Calculated properties

La3Rh2Sn4 (C2/m, no. 12) / r2SCAN meta-GGA / mean Bader charge (La): 1.43 e / mean Bader charge (Rh): -0.96 e / mean Bader charge (Sn): -0.59 e
C16H28N2O5 (P1, no. 1) / r2SCAN+rVV10 / mean Bader charge (C): 0.40 e / mean Bader charge (H): 0.08 e / mean Bader charge (O): -1.20 e / mean Bader charge (N): -1.29 e
Yb2Zn(SO4)2(TeO3)2 (P-1, no. 2) / r2SCAN meta-GGA / mean Bader charge (Yb): 2.28 e / mean Bader charge (Zn): 1.42 e / mean Bader charge (Te): 2.41 e / mean Bader charge (S): 4.11 e / mean Bader charge (O): -1.36 e
KHPO3F (P21, no. 4) / r2SCAN meta-GGA / mean Bader charge (K): 0.90 e / mean Bader charge (H): 0.67 e / mean Bader charge (P): 3.87 e / mean Bader charge (O): -1.53 e / mean Bader charge (F): -0.85 e
La4IrPtSe2 (P2/m, no. 10) / r2SCAN+rVV10 / mean Bader charge (La): 1.58 e / mean Bader charge (Ir): -1.88 e / mean Bader charge (Pt): -1.71 e / mean Bader charge (Se): -1.36 e
ZrTe4 (P4/mcc, no. 124) / r2SCAN+rVV10 / mean Bader charge (Zr): 1.67 e / mean Bader charge (Te): -0.42 e
Ca6RuGa2 (P-62m, no. 189) / r2SCAN meta-GGA / mean Bader charge (Ca): 1.21 e / mean Bader charge (Ru): -2.89 e / mean Bader charge (Ga): -2.19 e
C21H19N3O4 (P1, no. 1) / r2SCAN+rVV10 / mean Bader charge (C): 0.31 e / mean Bader charge (H): 0.11 e / mean Bader charge (O): -1.21 e / mean Bader charge (N): -1.31 e
Sc4Rh2AuIn (R-3m, no. 166) / r2SCAN meta-GGA / mean Bader charge (Sc): 1.57 e / mean Bader charge (Rh): -1.78 e / mean Bader charge (Au): -1.77 e / mean Bader charge (In): -0.96 e
MgRhP (Pnma, no. 62) / r2SCAN meta-GGA / mean Bader charge (Mg): 1.66 e / mean Bader charge (Rh): -0.72 e / mean Bader charge (P): -0.93 e
La3Au4Zn7 (C2/m, no. 12) / r2SCAN meta-GGA / mean Bader charge (La): 1.56 e / mean Bader charge (Au): -1.21 e / mean Bader charge (Zn): 0.02 e
CsRb(N3)2 (I422) / r2SCAN meta-GGA / mean Bader charge (Cs): 0.87 e / mean Bader charge (Rb): 0.88 e / mean Bader charge (N): -0.29 e
Sr2PtZnN (P21/m, no. 11) / r2SCAN meta-GGA / mean Bader charge (Sr): 1.42 e / mean Bader charge (Pt): -1.46 e / mean Bader charge (Zn): 0.37 e / mean Bader charge (N): -1.74 e
Mg3Mn2Si4O14 (C2/c, no. 15) / r2SCAN+U / mean Bader charge (Mg): 1.78 e / mean Bader charge (Mn): 1.84 e / mean Bader charge (Si): 3.33 e / mean Bader charge (O): -1.59 e
TiVCAs (P63mc, no. 186) / r2SCAN meta-GGA / mean Bader charge (Ti): 1.57 e / mean Bader charge (V): 1.36 e / mean Bader charge (C): -1.89 e / mean Bader charge (As): -1.05 e
Cu2CmO4 (I41/a, no. 88) / r2SCAN+U / mean Bader charge (Cu): 1.17 e / mean Bader charge (Cm): 2.17 e / mean Bader charge (O): -1.13 e
Ta3NiAl2N (Fd-3m, no. 227) / r2SCAN meta-GGA / mean Bader charge (Ta): 0.80 e / mean Bader charge (Ni): -2.42 e / mean Bader charge (Al): 0.94 e / mean Bader charge (N): -1.87 e
Pb3Zn3V2PoO14 (P321, no. 150) / r2SCAN meta-GGA / mean Bader charge (Pb): 1.49 e / mean Bader charge (Zn): 1.37 e / mean Bader charge (V): 2.23 e / mean Bader charge (Po): 3.00 e / mean Bader charge (O): -1.15 e
Ba3Ga2(HPO3)6 (R-3) / r2SCAN meta-GGA / mean Bader charge (Ba): 1.71 e / mean Bader charge (Ga): 2.14 e / mean Bader charge (H): -0.60 e / mean Bader charge (P): 3.67 e / mean Bader charge (O): -1.55 e
HfNbV (Imma, no. 74) / r2SCAN meta-GGA / mean Bader charge (Hf): 1.02 e / mean Bader charge (Nb): -0.78 e / mean Bader charge (V): -0.23 e
V3Cr3Ga2 (R32, no. 155) / r2SCAN meta-GGA / mean Bader charge (V): 0.55 e / mean Bader charge (Cr): 0.09 e / mean Bader charge (Ga): -0.97 e
LiHBrCl (Cm, no. 8) / r2SCAN+rVV10 / mean Bader charge (Li): 0.90 e / mean Bader charge (H): 0.37 e / mean Bader charge (Br): -0.82 e / mean Bader charge (Cl): -0.45 e
Ca5Al2Sn (I4/mcm, no. 140) / r2SCAN meta-GGA / mean Bader charge (Ca): 1.29 e / mean Bader charge (Al): -1.89 e / mean Bader charge (Sn): -2.69 e
Sr3PdZn3 (C2/m, no. 12) / r2SCAN meta-GGA / mean Bader charge (Sr): 1.26 e / mean Bader charge (Pd): -1.26 e / mean Bader charge (Zn): -0.84 e